DFT results

r²SCAN+rVV10 run on hydroxylated bixbyite In2O3(111), with 3.4 bridging OH per nm², reaction O-InMe2* + O → O-InOMe* + Me (ligand's substitution by a radical; following O-H* + InMe3 → O-InMe2* + CH4; the grafted In is bonded to one O and one OH of the surface), 1.78 nm² cell finished: zero-point correction to the reaction energy (from the separated reactants to the separated products) = -0.11 eV
r²SCAN+rVV10 run on Si(110) with a full layer of F, one on each top Si atom, etch step (*Si)(*SiF)SiF2 + Cl(g) → (*Si)SiClF2 + *SiF• (Cl• breaking the Si-Si chain bond; once the site has reacted with 1 F2), 1.25 nm² cell (remark: without the halogen atom's spin-orbit coupling) finished: zero-point correction to the reaction energy (from the separated reactants to the product) = 0.04 eV
r²SCAN+rVV10 run on β-Si3N4(0001) with 6.0 NH2 and 6.0 NH per nm², reaction N-H* + N-Ta(NMe2)4* → (N)2Ta(NMe2)3* + HNMe2 (later ligand exchange; following N-H* + Ta(NMe2)5 → N-Ta(NMe2)4* + HNMe2; the grafted Ta is bonded to one NH of the surface), 1.50 nm² cell (remark: may be largely strain) finished: zero-point correction to the reaction energy (to the separated products) = -0.04 eV
r²SCAN+rVV10 run on Si2N2O (amorphous, surface groups per nm²: 1.7 NH2, 3.4 OH, 3.4 NH), etch step (*N)(*O)2Si(OH) + H2O(g) + H2O(g) → (*N)(*O)Si(OH)2 + *OH + H2O(g) (H2O breaking the Si-O back bond, with a second H2O as the proton's relay), at the Si that starts bonded to O at 1.62, O at 1.63, O at 1.63 and N at 1.71 Å, whose 1.63 Å bond breaks, 1.18 nm² cell (remark: its edge-sharing tetrahedra may be unusually reactive; one patch of a glass that a learned potential made; one site of one small amorphous model; the surface is metastable, as it has a lower form) finished: zero-point correction to the reaction energy (from the separated reactants to the separated products) = 0.11 eV
r²SCAN+rVV10 run on Si0.5Ge0.5(100)-(2×1), with one F on each dimer atom, etch step F(g) → F (on its neighbour Si), with none of the surface's bonds parted (the first reaction of F• near the Ge-Si back bond of (*Ge)(*Si)GeF2; once the site has reacted with 1 F2), near the site: one Si atom starts bonded to Si at 2.34, Si at 2.36, Si at 2.38, Ge at 2.40 Å, 1.22 nm² cell (remark: its electronic state is in doubt; one random arrangement of the alloy) finished: zero-point correction to the reaction energy (from the separated reactants to the product) = 0.03 eV
r²SCAN+rVV10 run on MgF2(110) slab, ligand transfer F* + BCl3 → Cl* + BFCl2, which hands Cl to a top Mg atom (originally bonded to 5 F; already with 1 Cl in place of as many F), 1.58 nm² cell (remark: the product has a lower form) finished: zero-point correction to the reaction energy (from the separated reactants to the separated products) = 0.02 eV